Simulation summary

At the PBE+D3(BJ) level, HfMoSe4 (space group P-3m1) (-0.75% biaxial strain in the (0001) plane) shows a lattice parameter a of 3.430 Å, a c lattice constant of 25.41 Å, a ρ of 7.572 g/cc, an avg. NN distance rNN of 2.597 Å, a minimum first-shell coordination distance d_min of Mo of 2.558 Å and a longest Mo–X distance (X = first-shell neighbor) of 2.561 Å.
According to DFT-r2SCAN, rhombohedral ordered BeIr₂Ga₀.₅Al₀.₅ (space group #166) (ε_biax = +1.6% in the (0001) plane) has a lattice parameter a of 4.184 Å, a c lattice constant of 19.93 Å, a ρ of 14.57 g/cc, an avg. NN distance rNN of 2.469 Å, a minimum first-shell coordination distance d_min of Al of 2.499 Å and a longest Al–X distance (X = first-shell neighbor) of 2.550 Å.
According to DFT-PBEsol, monoclinic Ge₃Ni₃PtSi (space group #6) (ε_biax = -1.2% in the (001) plane) has a lattice parameter a of 5.277 Å, a lattice parameter b of 3.447 Å, a c lattice constant of 5.929 Å, a ρ of 9.502 g/cc, an avg. NN distance rNN of 2.340 Å and a minimum first-shell coordination distance d_min of Pt of 2.343 Å.
According to PBE+U, monoclinic Ag₃LaO₁₂V₄ (space group #12) has a lattice parameter a of 10.73 Å, a lattice parameter b of 7.833 Å, a c lattice constant of 7.550 Å and a cell angle beta (conventional cell) of 134.5 degrees.
At the DFT-PBE level, rhombohedral MnSe (space group #166) shows a lattice parameter a of 3.823 Å, a c lattice constant of 9.323 Å, a ρ of 5.653 g/cc and an avg. NN distance rNN of 2.699 Å. Experimentally, MnSe (Fm-3m) has a density of 5.55 g/cm³ (288 K).
At the DFT-PBE level, monoclinic Ge₂N₄Si (space group #11) (ε_biax = -0.8% in the (010) plane) shows a lattice parameter a of 7.905 Å, a lattice parameter b of 3.069 Å, a c lattice constant of 7.935 Å, a ρ of 4.549 g/cc, an avg. NN distance rNN of 1.789 Å and a minimum first-shell coordination distance d_min of Ge of 1.844 Å.
According to r2SCAN+D3(BJ), orthorhombic BiCl₂CuSe (space group #63) (ε_biax = +0.8% in the (001) plane) has a lattice parameter a of 4.134 Å, a lattice parameter b of 12.81 Å, a c lattice constant of 8.639 Å, a ρ of 6.134 g/cc, an avg. NN distance rNN of 2.607 Å and a minimum first-shell coordination distance d_min of Cl of 2.799 Å.
According to DFT-PBEsol, orthorhombic ordered Sn₀.₅Ge₁.₅SiN₄ (space group #44) has a lattice parameter a of 5.796 Å, a lattice parameter b of 5.838 Å, a c lattice constant of 8.235 Å, a ρ of 6.017 g/cc, an avg. NN distance rNN of 1.917 Å and a minimum first-shell coordination distance d_min of Si of 1.873 Å.